FeMnTi2 [P4/mmm], ordered P4/mmm structure with 33% unlike-atom pairs
functional: DFT-r2SCAN
remark: doubtful
density of states within about 0.4 eV of the Fermi level: 0.607 states/eV per atom
spin polarisation near the Fermi level: -56.68 %
largest spin moment on one atom: 1.560 μB
orbital moment of the most magnetic element: 0.016 μB
energy relative to the Fm-3m order: -14.42 meV/atom

Sr3NiBi2O9 [P-3m1]
functional: DFT-PBEsol
density of states within about 0.4 eV of the Fermi level: 0.193 states/eV per atom

RuSeTeTi6 [P-62c]
functional: DFT-HSE06
density of states within about 0.4 eV of the Fermi level: 0.622 states/eV per atom

CoGeV [Pnma]
functional: DFT-PBEsol
density of states within about 0.4 eV of the Fermi level: 0.915 states/eV per atom

Fe3SiU2 [P63/mmc]
functional: DFT-HSE06
remark: doubtful: a missing or small moment may come from starting with too little spin, or none
density of states within about 0.4 eV of the Fermi level: 0.694 states/eV per atom

C3Ge4Si5 [P3m1], +0.8% biaxial strain parallel to (0001)
functional: DFT-r2SCAN
density of states within about 0.4 eV of the Fermi level: 0.093 states/eV per atom
energy relative to the unstrained cell: 1.387 meV/atom
mean in-plane stress, positive in tension: 1.790 GPa

PdV2 [Cmcm]
functional: DFT-PBEsol
density of states within about 0.4 eV of the Fermi level: 1.075 states/eV per atom
energy relative to the Fmmm order: 30.07 meV/atom

Co3V [P63/mmc], -3% biaxial strain parallel to (0001)
functional: DFT-PBEsol
remark: doubtful: the average over energy may be far from the value at the Fermi level itself, and can even change the other way
density of states within about 0.4 eV of the Fermi level: 0.958 states/eV per atom

O6Ru2V [P42/mnm]
functional: DFT-HSE06
density of states within about 0.4 eV of the Fermi level: 0.273 states/eV per atom

FePd9Ti2 [P4/mmm]
functional: DFT-r2SCAN
density of states within about 0.4 eV of the Fermi level: 0.476 states/eV per atom
spin polarisation near the Fermi level: -19.23 %
largest spin moment on one atom: 3.569 μB

Mo3S7SeV [Cm], uniaxial strain ε = -3% along [001]
functional: MGGAC
density of states within about 0.4 eV of the Fermi level: 0.295 states/eV per atom

Cr4NbTa11 [Pm-3m], under uniaxial strain of +2% in the [111] direction, other dimensions fixed
functional: MS-B86bl
density of states within about 0.4 eV of the Fermi level: 1.242 states/eV per atom

Ag2Cd3Zn [Cmmm]
functional: OFR2
density of states within about 0.4 eV of the Fermi level: 0.255 states/eV per atom

AlAs2Ga2N [P3m1]
functional: DFT-HSE06
density of states within about 0.4 eV of the Fermi level: 0.054 states/eV per atom

Au5Cu5Sn2 [P2]
functional: r2SCAN+SOC
density of states within about 0.4 eV of the Fermi level: 0.283 states/eV per atom

Ni8AuInSn2 [P3m1], at 8 GPa
functional: r2SCAN+SOC
density of states within about 0.4 eV of the Fermi level: 0.751 states/eV per atom

NbNi3 [R-3m]
functional: DFT-PBEsol
remark: doubtful: the average over energy may be far from the value at the Fermi level itself, and can even change the other way
density of states within about 0.4 eV of the Fermi level: 0.831 states/eV per atom

CrPdSe4 [P2/m], FM ordering
functional: r2SCAN+rVV10
density of states within about 0.4 eV of the Fermi level: 0.395 states/eV per atom
spin polarisation near the Fermi level: 24.88 %
largest spin moment on one atom: 2.933 μB

Co4Ni2Pd5Pt [P1], ordered P1 structure with 35% unlike-atom pairs
functional: DFT-r2SCAN
density of states within about 0.4 eV of the Fermi level: 0.852 states/eV per atom
spin polarisation near the Fermi level: -64.74 %
largest spin moment on one atom: 2.175 μB
energy relative to the P1 order with 40% unlike pairs: -1.871 meV/atom

WPO5 [C2/c]
functional: DFT-r2SCAN
density of states within about 0.4 eV of the Fermi level: 0.398 states/eV per atom

C4MoSiTi2 [P3m1], -3% biaxial strain parallel to (0001)
functional: DFT-PBEsol
density of states within about 0.4 eV of the Fermi level: 0.360 states/eV per atom
energy relative to the unstrained cell: 22.70 meV/atom
mean in-plane stress, positive in tension: -10.39 GPa

Nb7Ni6 [R-3m], at 20 GPa
functional: DFT-PBEsol
density of states within about 0.4 eV of the Fermi level: 0.918 states/eV per atom

Mo4SSnTe9 [Cm]
functional: DFT-HSE06
density of states within about 0.4 eV of the Fermi level: 0.218 states/eV per atom

Nb2Re2S5Te3 [P3m1]
functional: rev-vdW-DF2
density of states within about 0.4 eV of the Fermi level: 0.736 states/eV per atom